Calculated properties

indium manganite (R3m) by r2SCAN meta-GGA → volume per atom 11.5 A^3/atom
Sn₂SiO₄ (C2) by r2SCAN+rVV10 → volume per atom 15.9 A^3/atom
LaGaTe₃ (P4/mmm) by r2SCAN+rVV10 → volume per atom 29.8 A^3/atom
Mg₃B₁₈C₂ (R3̄m) by r2SCAN meta-GGA → volume per atom 8.1 A^3/atom
LaTcO₂N (Pna2₁) by HSE06 hybrid DFT → volume per atom 12.5 A^3/atom
CdSiAsP (I2₁2₁2₁) by HSE06 hybrid DFT → volume per atom 22.6 A^3/atom
Ac₆OsO₁₂ (R3̄) by r2SCAN meta-GGA → volume per atom 17.6 A^3/atom
InIrO (P3̄) by r2SCAN meta-GGA → volume per atom 14.7 A^3/atom
TlPd₂TiO₅ (P3m1) by r2SCAN meta-GGA → volume per atom 12.9 A^3/atom
HfSn₃ (C222) by r2SCAN meta-GGA → volume per atom 23.6 A^3/atom
GeSi₂H (P1̄) by r2SCAN meta-GGA → volume per atom 18.2 A^3/atom
Tm₇Te (Cmcm) by r2SCAN meta-GGA → volume per atom 29.2 A^3/atom